First-principles data

[r2SCAN-D4//ωB97X-D3(BJ)] gas-phase dissociative ionization e⁻ + AlMe2(CH2Ph) → AlMe2 + CH2Ph⁺ + 2 e⁻ (remark: not checked against measurements): thermochemical threshold E_th(0 K) = 10.12 eV
[CCSD(T)//ωB97X-D3(BJ)] dissociative electron attachment to gas-phase GeF3(NH2) yielding F⁻ and GeF2(NH2) (remark: not checked against measurements): thermochemical threshold E_th(0 K) = 2.16 eV
[B2GP-PLYP-D3(BJ)//ωB97X-D3(BJ)] gas-phase ion-pair formation e⁻ + HfCpMe → HfCp⁺ + CH3⁻ + e⁻ (remark: not checked against measurements; a ground state's spin is unsure): thermochemical threshold E_th(0 K) = 9.07 eV
[PBE0-D3(BJ)//ωB97X-D3(BJ)] NCO⁻ formation via Ga atom loss upon electron attachment to gas-phase Ga(NCO) (remark: not checked against measurements): thermochemical threshold E_th(0 K) = 1.18 eV
[B2GP-PLYP-D3(BJ)//ωB97X-D3(BJ)] gas-phase dissociative ionization e⁻ + TiCpMe2 → TiCpMe⁺ + CH3 + 2 e⁻ (remark: not checked against measurements): thermochemical threshold E_th(0 K) = 8.67 eV
[B2GP-PLYP-D3(BJ)//ωB97X-D3(BJ)] gas-phase dissociative electron attachment e⁻ + SnMe(NH2) → SnMe + NH2⁻ (remark: not checked against measurements): thermochemical threshold E_th(0 K) = 2.59 eV
[CCSD(T)//ωB97X-D3(BJ)] gas-phase dissociative ionization e⁻ + InMe(SH) → InMe + SH⁺ + 2 e⁻ (remark: not checked against measurements): thermochemical threshold E_th(0 K) = 12.10 eV
[r2SCAN-D4//ωB97X-D3(BJ)] the gas-phase dissociative ionization e⁻ + Ge(OH)(Me-amd) → Ge(Me-amd)⁺ + OH + 2 e⁻, Me-amd: N,N'-dimethylacetamidinato (remark: not checked against measurements): thermochemical threshold E_th(0 K) = 9.87 eV
[PBE0-D3(BJ)//ωB97X-D3(BJ)] BH(SiH3)⁺ + H + 2e⁻ channel in electron ionization of gaseous BH2(SiH3) (remark: not checked against measurements): thermochemical threshold E_th(0 K) = 11.82 eV
[r2SCAN-D4//ωB97X-D3(BJ)] the gas-phase ion-pair formation e⁻ + SiH2(tBu) → SiH(tBu)⁺ + H⁻ + e⁻ (remark: not checked against measurements): thermochemical threshold E_th(0 K) = 9.91 eV
[CCSD(T)//ωB97X-D3(BJ)] gas-phase dissociative ionization e⁻ + HfCpCl → HfCl⁺ + Cp + 2 e⁻ (remark: not checked against measurements; a ground state's spin is unsure): thermochemical threshold E_th(0 K) = 11.65 eV
[CCSD(T)//ωB97X-D3(BJ)] the gas-phase dissociative ionization e⁻ + HfF(NH2) → HfF + NH2⁺ + 2 e⁻ (remark: not checked against measurements; the spin-orbit correction may lower a closed shell slightly too much): thermochemical threshold E_th(0 K) = 15.57 eV
[PBE0-D3(BJ)//ωB97X-D3(BJ)] gas-phase dissociative electron attachment e⁻ + GeH3(iBu) → GeH3⁻ + iBu (remark: not checked against measurements): thermochemical threshold E_th(0 K) = 1.52 eV
[B2GP-PLYP-D3(BJ)//ωB97X-D3(BJ)] dissociative electron attachment to gas-phase InF2Cl yielding Cl⁻ and InF2 (remark: not checked against measurements): thermochemical threshold E_th(0 K) = 0.03 eV
[r2SCAN-D4//ωB97X-D3(BJ)] gas-phase dissociative ionization e⁻ + BH2Ph → BH2 + Ph⁺ + 2 e⁻ (remark: not checked against measurements): thermochemical threshold E_th(0 K) = 13.05 eV
[CCSD(T)//ωB97X-D3(BJ)] CF⁺ + O + 2e⁻ channel in electron ionization of gaseous FCO (remark: not checked against measurements): thermochemical threshold E_th(0 K) = 15.86 eV
[B2GP-PLYP-D3(BJ)//ωB97X-D3(BJ)] dissociative electron ionisation of an isolated SiFBr3 molecule giving neutral SiFBr2, Br⁺ and 2 outgoing electrons (remark: not checked against measurements): thermochemical threshold E_th(0 K) = 15.54 eV
[PBE0-D3(BJ)//ωB97X-D3(BJ)] gas-phase dissociative ionization e⁻ + SiH(NHtBu) → SiH + NHtBu⁺ (rearranged) + 2 e⁻ (remark: not checked against measurements): thermochemical threshold E_th(0 K) = 9.16 eV
[PBE0-D3(BJ)//ωB97X-D3(BJ)] the gas-phase dissociative electron attachment e⁻ + PhCN → Ph⁻ + CN, parent molecule: benzonitrile (remark: not checked against measurements): thermochemical threshold E_th(0 K) = 4.97 eV
[ωB97M-V//ωB97X-D3(BJ)] gas-phase dissociative ionization e⁻ + TeHMe → TeH + CH3⁺ + 2 e⁻ (remark: not checked against measurements): thermochemical threshold E_th(0 K) = 11.92 eV
[r2SCAN-D4//ωB97X-D3(BJ)] gas-phase dissociative electron attachment e⁻ + InMe(NHtBu) → In(NHtBu)⁻ + CH3 (remark: not checked against measurements): thermochemical threshold E_th(0 K) = 0.50 eV
[r2SCAN-D4//ωB97X-D3(BJ)] the gas-phase dissociative ionization e⁻ + CH3CCl3 → CCl3CH2 + H⁺ + 2 e⁻, parent molecule: 1,1,1-trichloroethane: thermochemical threshold E_th(0 K) = 17.75 eV
[PBE0-D3(BJ)//ωB97X-D3(BJ)] gas-phase dissociative electron attachment e⁻ + AlEt → Al⁻ + C2H5 (remark: not checked against measurements): thermochemical threshold E_th(0 K) = 2.13 eV
[B2GP-PLYP-D3(BJ)//ωB97X-D3(BJ)] the gas-phase dissociative ionization e⁻ + HfCl4(OMe2) → HfCl4 + Me2O⁺ + 2 e⁻ (remark: not checked against measurements): thermochemical threshold E_th(0 K) = 10.65 eV
[PBE0-D3(BJ)//ωB97X-D3(BJ)] gas-phase ion-pair formation e⁻ + GaH2(NEtMe) → GaH(NEtMe)⁺ + H⁻ + e⁻ (remark: not checked against measurements): thermochemical threshold E_th(0 K) = 9.03 eV
[B2GP-PLYP-D3(BJ)//ωB97X-D3(BJ)] gas-phase dissociative electron attachment e⁻ + ZrCl2(OiPr) → ZrCl(OiPr) + Cl⁻ (remark: not checked against measurements; a ground state's spin is unsure): thermochemical threshold E_th(0 K) = 1.92 eV
[r2SCAN-D4//ωB97X-D3(BJ)] gas-phase dissociative electron attachment e⁻ + ZrMe(OMe) → Zr(OMe)⁻ + CH3 (remark: not checked against measurements; a ground state's spin is unsure): thermochemical threshold E_th(0 K) = 2.35 eV
[ωB97M-V//ωB97X-D3(BJ)] gas-phase dissociative ionization e⁻ + TiCl3(OtBu) → TiCl2(OtBu) + Cl⁺ + 2 e⁻ (remark: not checked against measurements): thermochemical threshold E_th(0 K) = 16.82 eV
[ωB97M-V//ωB97X-D3(BJ)] dissociative electron attachment to gas-phase CFClBr yielding Cl⁻ and CFBr (remark: not checked against measurements): thermochemical threshold E_th(0 K) = -1.04 eV
[B2GP-PLYP-D3(BJ)//ωB97X-D3(BJ)] gas-phase ion-pair dissociation e⁻ + CF3CH=CHCF3 → CF3CHCCF3⁺ + H⁻ + e⁻, parent molecule: (E)-1,1,1,4,4,4-hexafluoro-2-butene (remark: not checked against measurements): thermochemical threshold E_th(0 K) = 14.17 eV
[CCSD(T)//ωB97X-D3(BJ)] reaction AlH2(NH2)(g) + e⁻ → AlH(NH2)⁺(g) + H⁻(g) + e⁻ (remark: not checked against measurements): thermochemical threshold E_th(0 K) = 9.80 eV
[ωB97M-V//ωB97X-D3(BJ)] gas-phase dissociative ionization e⁻ + ZnH(OEt) → Zn(OEt) + H⁺ + 2 e⁻ (remark: not checked against measurements): thermochemical threshold E_th(0 K) = 16.94 eV